Simulation summary

1. breaking of the Si–O bond in the SiO2 model compound Si(OSiH3)3-OH by HF combined with H3PO4 under aqueous conditions, 3 additional explicit water molecules, 1 M preassociated etchant, associative pathway: ωB97M-V/C-PCM//B3LYP-D4 (remark: this method missed its lab check) Gibbs energy barrier at 25 °C (largest rise from the reactants or any minimum reached first) 64.4 kJ/mol, log10 of the Eyring rate per bond in s⁻¹ (25 °C, 1 mol/L of preassociated etchant) 1.5
2. the aqueous cleavage of the Al-O bond of AlF2(H2O)-OAl(OH)2(H2O) (a cluster model of Al2O3) by HCl, 3 further explicit waters, etchant at 1 mol/L, its parts already together, a path on which the metal first binds the new group: r²SCAN-D4/SMD//B3LYP-D4 (remark: this method missed its lab check; the metal has fewer neighbors than in many solids, so may react far more easily than its film; the metal may hold too few waters; ωB97M-V's barriers on metals are below measured ones; forms with a further bridge, which can be much lower, were left out) Gibbs energy barrier at 25 °C (largest rise from the reactants or any minimum reached first) 48.3 kJ/mol, log10 of the Eyring rate per bond in s⁻¹ (25 °C, 1 mol/L of preassociated etchant) 4.3
3. aqueous Si(OH)F2-OSi(OH)3 + HF + H3O⁺ reaction (Si–O cleavage, SiO2 cluster model), associative mechanism, not the lowest pathway located, 3 additional explicit waters, preformed etchant complex at 1 mol/L: ωB97M-V/C-PCM//B3LYP-D4 (remark: this method missed its lab check) Gibbs energy barrier at 25 °C (largest rise from the reactants or any minimum reached first) 57.5 kJ/mol
4. B(OH)F-OSi(OH)3 + F⁻ reaction in water (B-O cleavage, borosilicate glass cluster model), extra explicit waters: 3, etchant: 1 M, mechanism: associative: ωB97M-V/C-PCM//B3LYP-D4 (remark: this method missed its lab check; rough, as its top isn't a saddle) Gibbs energy barrier at 25 °C (largest rise from the reactants or any minimum reached first) 104.3 kJ/mol, log10 of the Eyring rate per bond in s⁻¹ (25 °C, 1 mol/L of etchant) -5.5
5. aqueous cleavage of the Si-N bond of Si(NH2)-NH at a corner of the cage Si4(NH)6, whose other corners bear H (a cluster model of silicon nitride) by acid hydrolysis with H3O⁺, with 3 extra explicit water molecules and 1 M etchant, via a direct route with no adduct, other than the lowest route identified: r²SCAN-D4/SMD//B3LYP-D4 (remark: this method missed its lab check; ωB97M-V's Si-N barriers are far below those from measured etch rates) Gibbs energy barrier at 25 °C (largest rise from the reactants or any minimum reached first) 21.0 kJ/mol
6. Si-Si bond-breaking attack of OH⁻(aq) on the SiH2(OH)-Si(OH)3 cluster model of silicon, extra explicit waters: 3, etchant: 1 M, mechanism: associative: ωB97M-V/SMD//B3LYP-D4 (remark: this method missed its lab check) Gibbs energy barrier at 25 °C (largest rise from the reactants or any minimum reached first) 46.1 kJ/mol, log10 of the Eyring rate per bond in s⁻¹ (25 °C, 1 mol/L of etchant) 4.7, log10 of the second-order Eyring rate constant per bond in L mol⁻¹ s⁻¹ (25 °C, dilute limit) 7.8
7. hydrolysis of the Ge–Si bond in the SiGe cluster model GeH(SiH3)(OH)-SiH3 by H2O in aqueous solution, extra explicit H2O: 3, medium: pure water, mechanism: direct with no adduct: LC-ωPBE-D3(BJ)/SMD//B3LYP-D4 (remark: this method missed its lab check; ωB97M-V's barriers for Ge and SiGe are far above those from measured etch rates) Gibbs energy barrier at 25 °C (largest rise from the reactants or any minimum reached first) 176.7 kJ/mol, log10 of the Eyring rate per bond in s⁻¹ (25 °C, in pure water) -18.2
8. the aqueous cleavage of the Si-Si bond of SiH(SiH3)F-SiH3 (a cluster model of silicon) by water, 3 further explicit waters, in pure water, associative path: DLPNO-CCSD(T)/CBS//B3LYP-D4 plus ωB97M-V/SMD solvation (remark: this method missed its lab check) Gibbs energy barrier at 25 °C (largest rise from the reactants or any minimum reached first) 108.4 kJ/mol, log10 of the Eyring rate per bond in s⁻¹ (25 °C, in pure water) -6.2
9. aqueous-phase hydrolysis of the Si-O linkage by H3O⁺ in the Si(OH)3-OSiH3 cluster representing SiO2, no further explicit waters, etchant at 1 mol/L, associative path: DLPNO-CCSD(T)/CBS//B3LYP-D4 plus ωB97M-V/SMD solvation (remark: this method missed its lab check; with so few waters the separated reactants lie too high, so the etchant seems too reactive) Gibbs energy barrier at 25 °C (largest rise from the reactants or any minimum reached first) 79.7 kJ/mol, log10 of the Eyring rate per bond in s⁻¹ (25 °C, 1 mol/L of etchant) -1.2
10. aqueous cleavage of the Si-O bond of Si(CH3)3-OSi(OH)3 (a cluster model of a silylated oxide or low-k film) by HF, extra explicit waters: 3, etchant: 1 M, mechanism: associative: PBE0-D3(BJ)/SMD//B3LYP-D4 (remark: this method missed its lab check) Gibbs energy barrier at 25 °C (largest rise from the reactants or any minimum reached first) 119.3 kJ/mol, log10 of the Eyring rate per bond in s⁻¹ (25 °C, 1 mol/L of etchant) -8.1
11. the aqueous cleavage of the Si-N bond of Si(NH2)3-N(SiH3)2 (a cluster model of silicon nitride) by water (helped by NH4⁺), 3 further explicit waters, etchant at 1 mol/L, associative path: ωB97M-V/C-PCM//B3LYP-D4 (remark: this method missed its lab check; probably overstates the barrier, as another protonated group would leave first; another path, with a much lower barrier, may be taken instead; ωB97M-V's Si-N barriers are far below those from measured etch rates) Gibbs energy barrier at 25 °C (largest rise from the reactants or any minimum reached first) 85.6 kJ/mol, log10 of the Eyring rate per bond in s⁻¹ (25 °C, 1 mol/L of etchant) -2.2
12. aqueous cleavage of the Si-H bond of Si(BH3⁻)(SiH3)(OH)-H (a cluster model of silicon with boron) by F⁻, 3 extra explicit H2O, [etchant] = 1 M, associative alternative to the lowest pathway found: ωB97M-V/C-PCM//B3LYP-D4 (remark: this method missed its lab check; continuum solvation is poor at so high a charge) Gibbs energy barrier at 25 °C (largest rise from the reactants or any minimum reached first) 108.4 kJ/mol
13. the aqueous cleavage of the Si-H bond of SiF3-H by HF2⁻, 3 further explicit waters, etchant at 1 mol/L, an alternative to the lowest path found, associative path: r²SCAN-D4/SMD//B3LYP-D4 (remark: this method missed its lab check; rough, as a constrained structure stands in for a saddle) Gibbs energy barrier at 25 °C (largest rise from the reactants or any minimum reached first) 26.4 kJ/mol
14. the aqueous oxidation of the Ge-Si bond of GeH(SiH3)F-SiH3 (a cluster model of SiGe) by HO2⁻, 3 further explicit waters, etchant at 1 mol/L, multistep oxidation: ωB97M-V/SMD//B3LYP-D4 (remark: this method missed its lab check; ωB97M-V's barriers for Ge and SiGe are far above those from measured etch rates) Gibbs energy barrier at 25 °C (largest rise from the reactants or any minimum reached first, even off the path) 41.3 kJ/mol, log10 of the Eyring rate per bond in s⁻¹ (25 °C, 1 mol/L of etchant) 5.6, log10 of the second-order Eyring rate constant per bond in L mol⁻¹ s⁻¹ (25 °C, dilute limit) 8.8
15. cleavage of the Si–N bond of the silicon nitride cluster model SiF3-N(SiH3)2 by HF in aqueous solution, extra explicit waters: 3, etchant: 1 M, mechanism: associative: PBE0-D3(BJ)/SMD//B3LYP-D4 (remark: this method missed its lab check; ωB97M-V's Si-N barriers are far below those from measured etch rates) Gibbs energy barrier at 25 °C (largest rise from the reactants or any minimum reached first) 37.6 kJ/mol, log10 of the Eyring rate per bond in s⁻¹ (25 °C, 1 mol/L of etchant) 6.2
16. hydrolysis of the Si–F bond in SiH(SiH3)2–F (a cluster model of halogen-etched silicon) in aqueous solution, model with 3 extra explicit waters, reacting associatively in pure water: DLPNO-CCSD(T)/CBS//B3LYP-D4 plus ωB97M-V/SMD solvation (remark: this method missed its lab check) Gibbs energy barrier at 25 °C (largest rise from the reactants or any minimum reached first) 86.7 kJ/mol, log10 of the Eyring rate per bond in s⁻¹ (25 °C, in pure water) -2.4
17. wet-etch step in which HCl in water breaks the Ge-O bond of GeF3-OSiH3 (cluster model of the oxide formed on SiGe), 3 additional explicit water molecules, 1 M preassociated etchant, associative pathway: LC-ωPBE-D3(BJ)/SMD//B3LYP-D4 (remark: this method missed its lab check) Gibbs energy barrier at 25 °C (largest rise from the reactants or any minimum reached first) 36.3 kJ/mol, log10 of the Eyring rate per bond in s⁻¹ (25 °C, 1 mol/L of preassociated etchant) 6.4
18. hydrolysis of the Si–Sn bond in the SiGeSn cluster model Si(OH)3-SnH3 by H2O in aqueous solution, model with 3 extra explicit waters, reacting associatively in pure water: ωB97M-V/SMD//B3LYP-D4 (remark: this method missed its lab check) Gibbs energy barrier at 25 °C (largest rise from the reactants or any minimum reached first) 59.0 kJ/mol, log10 of the Eyring rate per bond in s⁻¹ (25 °C, in pure water) 2.5
19. breaking of the Al-O bond by HBr(aq) in aluminum silicate modeled as the cluster Al(OH)2(H2O)-OSi(OH)3, 3 more waters included explicitly, 1 mol dm⁻³ etchant with its components already associated, metal first takes up the new ligand: ωB97M-V/SMD//B3LYP-D4 (remark: this method missed its lab check; the metal has fewer neighbors than in many solids, so may react far more easily than its film; the metal may hold too few waters; ωB97M-V's barriers on metals are below measured ones; forms with a further bridge, which can be much lower, were left out) Gibbs energy barrier at 25 °C (largest rise from the reactants or any minimum reached first) 60.2 kJ/mol, log10 of the Eyring rate per bond in s⁻¹ (25 °C, 1 mol/L of preassociated etchant) 2.2
20. aqueous oxidation of the Si-Si bond of Si(GeH3)(SiH3)(OH)-SiH3 (a cluster model of SiGe) by peracetic acid, 3 additional explicit water molecules, 1 M etchant, stepwise oxidation: ωB97M-V/SMD//B3LYP-D4 (remark: this method missed its lab check) Gibbs energy barrier at 25 °C (largest rise from the reactants or any minimum reached first) 92.4 kJ/mol, log10 of the Eyring rate per bond in s⁻¹ (25 °C, 1 mol/L of etchant) -3.4, log10 of the second-order Eyring rate constant per bond in L mol⁻¹ s⁻¹ (25 °C, dilute limit) -3.4
21. the aqueous cleavage of the Si-N bond of Si(OH)3-NHSiH3 (a cluster model of silicon nitride) by water, 3 further explicit waters, in pure water, an alternative to the lowest path found, associative path: ωB97M-V/SMD//B3LYP-D4 (remark: this method missed its lab check; ωB97M-V's Si-N barriers are far below those from measured etch rates) Gibbs energy barrier at 25 °C (largest rise from the reactants or any minimum reached first) 91.8 kJ/mol
22. the aqueous oxidation of the Si-Si bond of Si(SiH3)2(OH)-SiH3 (a cluster model of silicon) by HO2⁻, 3 further explicit waters, etchant at 1 mol/L, multistep oxidation: LC-ωPBE-D3(BJ)/SMD//B3LYP-D4 (remark: this method missed its lab check) Gibbs energy barrier at 25 °C (largest rise from the reactants or any minimum reached first) 53.2 kJ/mol, log10 of the Eyring rate per bond in s⁻¹ (25 °C, 1 mol/L of etchant) 3.5
23. aqueous cleavage of the B-N bond of B(OH)2-NHB(NH2)2 (a cluster model of boron nitride) by OH⁻, extra explicit waters: 3, etchant: 1 M, mechanism: associative: ωB97M-V/C-PCM//B3LYP-D4 (remark: this method missed its lab check) Gibbs energy barrier at 25 °C (largest rise from the reactants or any minimum reached first) 61.2 kJ/mol, log10 of the Eyring rate per bond in s⁻¹ (25 °C, 1 mol/L of etchant) 2.1
24. cleavage of the Si–N bond of the silicon nitride cluster model Si(NHSiH3)(NH2)2-NH2 by H3PO4 in aqueous solution, extra explicit waters: 3, etchant: 1 M, mechanism: associative: r²SCAN-D4/SMD//B3LYP-D4 (remark: this method missed its lab check; ωB97M-V's Si-N barriers are far below those from measured etch rates) Gibbs energy barrier at 25 °C (largest rise from the reactants or any minimum reached first) 38.3 kJ/mol, log10 of the Eyring rate per bond in s⁻¹ (25 °C, 1 mol/L of etchant) 6.1
25. the aqueous cleavage of the Si-C bond of Si(OH)2F-CH3 (a cluster model of a low-k organosilicate) by water, 3 further explicit waters, in pure water, an alternative to the lowest path found, associative path: r²SCAN-D4/SMD//B3LYP-D4 (remark: this method missed its lab check) Gibbs energy barrier at 25 °C (largest rise from the reactants or any minimum reached first) 164.4 kJ/mol
26. reaction of HF with the Si native oxide cluster model Si(OSiH3)(SiH3)2-H in water, breaking the Si–H bond, extra explicit waters: 3, etchant: 1 M, mechanism: associative: LC-ωPBE-D3(BJ)/SMD//B3LYP-D4 (remark: this method missed its lab check) Gibbs energy barrier at 25 °C (largest rise from the reactants or any minimum reached first) 74.8 kJ/mol, log10 of the Eyring rate per bond in s⁻¹ (25 °C, 1 mol/L of etchant) -0.3
27. aqueous cleavage of the Si-Si bond of SiH2-SiH2 in the ring SiH2(SiH2)3 (a cluster model of amorphous silicon) by F⁻, extra explicit waters: 3, etchant: 1 M, mechanism: associative: ωB97M-V/SMD//B3LYP-D4 (remark: this method missed its lab check) Gibbs energy barrier at 25 °C (largest rise from the reactants or any minimum reached first) 49.8 kJ/mol, log10 of the Eyring rate per bond in s⁻¹ (25 °C, 1 mol/L of etchant) 4.1, log10 of the second-order Eyring rate constant per bond in L mol⁻¹ s⁻¹ (25 °C, dilute limit) 4.1
28. Si-Si bond-breaking attack of HF2⁻(aq) on the Si(SiH3)F2-SiH3 cluster model of silicon, 3 extra explicit H2O, [etchant] = 1 M, associative alternative to the lowest pathway found: DLPNO-CCSD(T)/CBS//B3LYP-D4 plus ωB97M-V/SMD solvation (remark: this method missed its lab check; the vibrations don't confirm a saddle) Gibbs energy barrier at 25 °C (largest rise from the reactants or any minimum reached first) 70.3 kJ/mol
29. Si-H cleavage reaction between the F⁻ anion and silicon in aqueous media (cluster model: SiH(SiH3)2-H), extra explicit waters: 2, etchant: 1 M, mechanism: associative: ωB97M-V/SMD//B3LYP-D4 (remark: this method missed its lab check) Gibbs energy barrier at 25 °C (largest rise from the reactants or any minimum reached first) 109.7 kJ/mol, log10 of the Eyring rate per bond in s⁻¹ (25 °C, 1 mol/L of etchant) -6.4, log10 of the second-order Eyring rate constant per bond in L mol⁻¹ s⁻¹ (25 °C, dilute limit) -6.4
30. the aqueous cleavage of the Si-Si bond of Si(SiH3)F2-SiH3 (a cluster model of silicon) by H2F3⁻, 3 further explicit waters, etchant at 1 mol/L, associative path: LC-ωPBE-D3(BJ)/SMD//B3LYP-D4 (remark: this method missed its lab check; rough, as its top isn't a saddle) Gibbs energy barrier at 25 °C (largest rise from the reactants or any minimum reached first) 86.4 kJ/mol, log10 of the Eyring rate per bond in s⁻¹ (25 °C, 1 mol/L of etchant) -2.3
31. the aqueous cleavage of the Si-C bond of Si(OH)3-CH2SiH3 (a cluster model of SiC or SiCO) by HF, no further explicit waters, etchant at 1 mol/L, a second alternative to the lowest path found, dissociative path: r²SCAN-D4/SMD//B3LYP-D4 (remark: this method missed its lab check) Gibbs energy barrier at 25 °C (largest rise from the reactants or any minimum reached first) 142.8 kJ/mol
32. cleavage of the Ga–Sb bond by HBr in water for the Ga(OH)2(H2O)-SbH2 cluster model of GaSb, 1 M pre-complexed etchant, +3 explicit H2O, direct reaction, no adduct formed: LC-ωPBE-D3(BJ)/SMD//B3LYP-D4 (remark: this method missed its lab check; a lower path may exist; the metal has fewer neighbors than in many solids, so may react far more easily than its film; the metal may hold too few waters; ωB97M-V's barriers on metals are below measured ones) Gibbs energy barrier at 25 °C (largest rise from the reactants or any minimum reached first) 77.1 kJ/mol, log10 of the Eyring rate per bond in s⁻¹ (25 °C, 1 mol/L of preassociated etchant) -0.7